PET-OMat-S (machine-learned potential) predicts that GaRu₂U₂ [P4/mbm] has an elastic stiffness coefficient c44 of 44.84 GPa, a polycrystalline Poisson's ratio ν (Hill average) of 0.389, a longitudinal wave velocity of the polycrystalline aggregate of 3.886 km s⁻¹, a shear sound speed (polycrystalline) of 1.658 km s⁻¹ and an elastic Debye temperature θ_D of 209.3 K.
PET-OMat-S (machine-learned potential) predicts that KMoOsO6 [P312] has an elastic stiffness coefficient c44 of 12.08 GPa, a polycrystalline Poisson's ratio ν (Hill average) of 0.302, a longitudinal wave velocity of the polycrystalline aggregate of 4.018 km s⁻¹, a shear sound speed (polycrystalline) of 2.140 km s⁻¹ and an elastic Debye temperature θ_D of 281.9 K.
MACE-MPA-0 (machine-learned potential) predicts that Mn₇N₂Pd [P4/mmm] (remark: not the ground state) has an elastic stiffness coefficient c44 of 97.84 GPa, a polycrystalline Poisson's ratio ν (Hill average) of 0.240, a longitudinal wave velocity of the polycrystalline aggregate of 5.972 km s⁻¹, a shear sound speed (polycrystalline) of 3.495 km s⁻¹ and an elastic Debye temperature θ_D of 518.8 K.
EAM (force field) gives Cu₁₅Pt [P6̄m2] an elastic stiffness coefficient c44 of 31.86 GPa, a polycrystalline Poisson's ratio ν (Hill average) of 0.328, a longitudinal wave velocity of the polycrystalline aggregate of 4.283 km s⁻¹, a shear sound speed (polycrystalline) of 2.168 km s⁻¹ and an elastic Debye temperature θ_D of 316.9 K.
LDA gives Rb2NaBi [P63/mmc] an elastic stiffness coefficient c44 of 7.80 GPa, a polycrystalline Poisson's ratio ν (Hill average) of 0.268, a longitudinal wave velocity of the polycrystalline aggregate of 2.576 km s⁻¹, a shear sound speed (polycrystalline) of 1.450 km s⁻¹ and an elastic Debye temperature θ_D of 141.1 K.
SevenNet-l3i5 (machine-learned potential) predicts that Au₂CTa₂ [R3̄m] has an elastic stiffness coefficient c44 of 46.75 GPa, a polycrystalline Poisson's ratio ν (Hill average) of 0.388, a longitudinal wave velocity of the polycrystalline aggregate of 4.027 km s⁻¹, a shear sound speed (polycrystalline) of 1.722 km s⁻¹ and an elastic Debye temperature θ_D of 231.0 K.
PET-OMat-S (machine-learned potential) predicts that GeSnSr₂Zn₂ [P6̄m2] has an elastic stiffness coefficient c44 of 28.09 GPa, a polycrystalline Poisson's ratio ν (Hill average) of 0.206, a longitudinal wave velocity of the polycrystalline aggregate of 3.865 km s⁻¹, a shear sound speed (polycrystalline) of 2.353 km s⁻¹ and an elastic Debye temperature θ_D of 258.0 K.
PET-OMAD-S+D3(BJ) (machine-learned potential) predicts that Mg₃Se₄Te₂Zn₃ [P3m1] has an elastic stiffness coefficient c44 of 9.01 GPa, a polycrystalline Poisson's ratio ν (Hill average) of 0.372, a longitudinal wave velocity of the polycrystalline aggregate of 3.957 km s⁻¹, a shear sound speed (polycrystalline) of 1.789 km s⁻¹ and an elastic Debye temperature θ_D of 204.5 K.
PET-MAD-S 1.6 (machine-learned potential) gives BaBr₆LaNa [P3] an elastic stiffness coefficient c44 of 19.52 GPa, a polycrystalline Poisson's ratio ν (Hill average) of 0.296, a longitudinal wave velocity of the polycrystalline aggregate of 3.281 km s⁻¹, a shear sound speed (polycrystalline) of 1.765 km s⁻¹ and an elastic Debye temperature θ_D of 187.4 K.
PET-MAD-S 1.6 (machine-learned potential) gives Ge₂TiV₂ [P4/mbm] an elastic stiffness coefficient c44 of 93.21 GPa, a polycrystalline Poisson's ratio ν (Hill average) of 0.255, a longitudinal wave velocity of the polycrystalline aggregate of 6.168 km s⁻¹, a shear sound speed (polycrystalline) of 3.535 km s⁻¹ and an elastic Debye temperature θ_D of 478.2 K.
MACE-MPA-0 (machine-learned potential) predicts that TiCo2NiSi5 [P3m1] has an elastic stiffness coefficient c44 of 55.37 GPa, a polycrystalline Poisson's ratio ν (Hill average) of 0.342, a longitudinal wave velocity of the polycrystalline aggregate of 7.068 km s⁻¹, a shear sound speed (polycrystalline) of 3.461 km s⁻¹ and an elastic Debye temperature θ_D of 484.8 K.
PBEsol predicts that CsO₄RbRe [I4̄] has an elastic stiffness coefficient c44 of 1.75 GPa and a polycrystalline Poisson's ratio ν (Hill average) of 0.417.
MACE-MPA-0 (machine-learned potential) gives Al₂CuRh₃ [P3m1] an elastic stiffness coefficient c44 of 62.98 GPa, a polycrystalline Poisson's ratio ν (Hill average) of 0.311, a longitudinal wave velocity of the polycrystalline aggregate of 5.420 km s⁻¹, a shear sound speed (polycrystalline) of 2.841 km s⁻¹ and an elastic Debye temperature θ_D of 393.4 K.
PET-OMat-S (machine-learned potential) gives CuPdAu2In [P3m1] an elastic stiffness coefficient c44 of 24.15 GPa, a max. Γ phonon freq. (computed cell) of 198.9 cm-1, a polycrystalline Poisson's ratio ν (Hill average) of 0.401, a longitudinal wave velocity of the polycrystalline aggregate of 3.386 km s⁻¹, a shear sound speed (polycrystalline) of 1.377 km s⁻¹ and an elastic Debye temperature θ_D of 175.2 K.
EAM (force field) predicts that Ag₃Pt₄ [R3] has an elastic stiffness coefficient c44 of 52.52 GPa, a polycrystalline Poisson's ratio ν (Hill average) of 0.377, a longitudinal wave velocity of the polycrystalline aggregate of 4.184 km s⁻¹, a shear sound speed (polycrystalline) of 1.861 km s⁻¹ and an elastic Debye temperature θ_D of 252.6 K.
HSE06+D3 predicts that Kr [Fm3̄m] has an elastic stiffness coefficient c44 of 1.29 GPa and a polycrystalline Poisson's ratio ν (Hill average) of 0.272.